Computed values

- isolated Pb atom on free-standing monolayer 1H-MoS₂ containing a tilt grain boundary of misorientation angle 21.8° made of 5- and 7-membered rings with Mo-Mo homoelemental bonds, at its adsorption site: r2SCAN+rVV10 QTAIM charge of Pb 0.89 e, Hirshfeld atomic spin moment, Pb 0.01 μB, total magnetisation 0.0 μB, d_min(Pb–S) 2.84 Å, d_min(Pb–Mo) 3.07 Å
- one Pb interstitial in carbon-doped oxide (SiCOH) with one in four bridges being CH₂, defect charge +2, energetically preferred site of each cell, arithmetic mean over cells: DFT (r2SCAN) (remark: the glass is a bond-switching model) QTAIM charge of Pb 1.53 e, total magnetisation 0.0 μB